Zn2SnO4 (space group P4122), interstitial F / DD-RSH-CAM (remark: the guest may have taken a host atom's site) / closest fluorine–tin distance, charge state +3: 2.08 angstrom / closest fluorine–tin distance, charge state +2: 2.10 angstrom / closest fluorine–zinc distance, charge state +1: 2.12 angstrom